Calculated properties

compound & space group & system & method & remark & result \\
\hline
gadolinium lutetium oxide (GdLuO$_{3}$) & Pnma & - & r2SCAN & - & rigidity modulus 74 GPa; E-modulus 192 GPa \\
L12 Ga$_{3}$Ho & - & (211) surface & r2SCAN & on (211), next to Ga and Ho & H$_{2}$ dissociation barrier starting from the gas-phase molecule at the r2SCAN level 0.53 eV; r²SCAN barrier height ΔE‡ for dissociating adsorbed H$_{2}$ 0.79 eV; r²SCAN transition state energy for dissociative chemisorption of H$_{2}$ 0.53 eV; E$_{ads}$(dissociated H$_{2}$, adjacent fragments, r2SCAN) -0.02 eV \\
niobium rhenium boride (Nb$_{11}$ReB$_{12}$) & Pm & - & r2SCAN & - & magnetization M 0.00 μB per atom \\
Cs5As3O10 & P41212 & - & DD-r2SCANH with spin-orbit coupling & - & calculated VBM–CBM gap 7.50 eV \\
Ge$_{7}$Hf$_{4}$Sc$_{4}$Se$_{21}$ & P3 & - & r2SCAN+D4 & - & enthalpy of formation -1.12 eV per atom \\
Ca$_{2}$MgS$_{2}$Se & P3m1 & - & r2SCAN & - & enthalpy of formation -2.12 eV per atom \\
nickel platinum phosphide (Ni$_{3}$Pt$_{5}$P$_{3}$) & I4$_{1}$md & - & r2SCAN & - & magnetization M 0.00 μB per atom \\
barium niobium oxide (BaNb$_{6}$O$_{7}$) & Cmmm & - & r2SCAN & - & enthalpy of formation -2.38 eV per atom \\
La2GdHfO5N & Cmc21 & - & r2SCAN & - & magnetization M 0.00 μB per atom \\
Ac$_{4}$GeSe$_{3}$ & I4/mmm & - & r2SCAN & - & rigidity modulus 35 GPa; E-modulus 88 GPa \\
AuFO$_{15}$Pt$_{7}$ & P3$_{1}$ & - & B3LYP & - & magnetization M 0.00 μB per atom \\
In$_{17}$Mo$_{2}$NbO$_{36}$Tc & P1 & - & r2SCAN & - & volume 12.2 Å³/atom \\